Simulation summary

RPBE//PBE0-D3(BJ) run on gas-phase reaction CH3C(NH)NH2 → CH2C(NH)NH2 + H (remark: not checked against measurements) finished: ΔrH(298 K) = 371.2 kJ mol⁻¹
PBE0-D3(BJ) run on gas-phase reaction Hdmap → CH3CHCHN(CH3)CH3 + H2O, Hdmap: 1-dimethylamino-2-propanol (remark: not checked against measurements) finished: ΔrH(298 K) = 43.0 kJ mol⁻¹, ΔS_reaction (T = 298 K, P = 1 bar) = 167 J/(mol K)
CCSD(T)//PBE0-D3(BJ) run on the gas-phase reaction Zr(OMe)3(OtBu) → Zr(OH)(OMe)3 + Me2C=CH2 (remark: not checked against measurements) finished: ΔH_rxn at 298 K = 72.9 kJ mol⁻¹
rev-vdW-DF2//PBE0-D3(BJ) run on gas-phase reaction CH2CHCHCH2 → CH2CHCCH2 + H finished: ΔrH(298 K) = 405.6 kJ mol⁻¹
PBE0-D3(BJ)//ωB97X-D3(BJ) run on insertion reaction MoF5 + SiH2 → Mo(SiH2F)F4 in the gas phase (remark: the same calculation in ωB97M-V missed its lab check on transition metals' reaction enthalpies) finished: ΔrH(298 K) = -291.7 kJ mol⁻¹
PBE0-D3(BJ) run on gas-phase reaction AlHI2 → AlI + HI (remark: the same calculation in ωB97M-V missed its lab check) finished: ΔrH(298 K) = 203.8 kJ mol⁻¹, ΔS_reaction (T = 298 K, P = 1 bar) = 128 J/(mol K)
ωB97M(2)//PBE0-D3(BJ) run on the gas-phase reaction SeH(iPr) → SeH2 + propene (remark: not checked against measurements) finished: ΔH_rxn at 298 K = 85.1 kJ mol⁻¹
r2SCAN-D4//PBE0-D3(BJ) run on gas-phase reaction AlMe2(tBu) → AlHMe2 + Me2C=CH2 (remark: not checked against measurements) finished: ΔH_rxn at 298 K = 88.5 kJ mol⁻¹